Ga1 In6 N8 Y1 [P-42m, tetragonal], substitutional Hg impurity at the In site (site 3 of 3), 1 out of 12 by PBEsol => energy of substitution 3.1 eV
Bi1 P1 Sc2 [R3m, rhombohedral], (11-20) facet, 7.4 Å slab by HSE06 => theoretical E_g 0.0 eV
Co1 In5 [I4/mcm, tetragonal], substitutional Ni impurity at the Co site, 1 out of 4 by PBEsol => density of states N(E) averaged over approximately E_F ± 0.4 eV 0.490 states/eV per atom
wurtzite magnesium selenide, substitutional Ge impurity at the Se site, 1 out of 24 by HSE06 (remark: doubtful: it includes the strain energy of another functional's geometry) => energy of substitution 5.2 eV
Ir7Co [Fm-3m], Mn substituting for Co, 1 in 4 by HSE06 (remark: doubtful) => total spin magnetic moment of the cell 14.02 μB
Cr2 Hf2 N5 Zr1 [R-3m, rhombohedral], neutral Hf-on-Zr antisite, 40-site supercell by HISS => total spin magnetic moment of the cell 22.23 μB, highest spin magnetic moment among all atomic sites 2.651 μB
Cl1 Er1 S1 [Pmmn, orthorhombic], 2D slab, 2 monolayers by rVV10 (remark: doubtful: the run may have ended in a false, metastable or unconverged electronic or spin state) => nearest-neighbor distance averaged over all atoms 2.678 Å, thickness excluding van der Waals radii 13.14 Å, mean spacing of neighbouring layers 7.313 Å
Ir4 Sn3 Sr2 Zn1 [P-4m2, tetragonal] by LDA => density of states N(E) averaged over approximately E_F ± 0.4 eV 0.423 states/eV per atom
C2 Ge1 Si11 [R3m, rhombohedral], substitutional N impurity at the C site (site 1 of 2), 1 out of 6 by HSE06 => energy of substitution -1.1 eV
Ga1 In4 P5 [I-4m2, tetragonal] by PBEsol => v_t (polycrystal) 2.734 km/s, Debye temperature derived from elastic moduli 313.4 K
Ag2 Cl3 Rb1, film, in (010) orientation,, thickness: approx. 8 Å, indexing: ordered cell, substitution: Na for outermost Ag by PBEsol => nearest-neighbor distance averaged over all atoms 2.711 Å, thickness excluding van der Waals radii 5.809 Å, nearest-neighbour separation between a substitutional atom and the host film 2.598 Å
B2 NiMn [Pm-3m], Al substituting for Mn, 1 in 16 by r2SCAN+rVV10 (remark: doubtful: it includes the strain energy of another functional's geometry) => energy of substitution -0.6 eV
Ga1 In3 Se2 Te2 [Pm, monoclinic] by r2SCAN+D4+SOC => theoretical minimum direct band gap 0.577 eV
Co2 Si2 Zr1 [I4/mmm, tetragonal], substitutional Pd impurity at the Co site, 1 out of 10 by PBEsol => density of states N(E) averaged over approximately E_F ± 0.4 eV 0.582 states/eV per atom
Cu2 Mo1 Ni1 [P4mm, tetragonal], (110) facet, 9.1 Å slab by LDA (remark: doubtful: it includes the strain energy of another functional's geometry) => E_surf 2.6 J m-2
TiMnRhGe, (110) film, about 13 Å thick, with Pb for the outermost Ge by HSEsol => net magnetic moment μ 0.3 μB/atom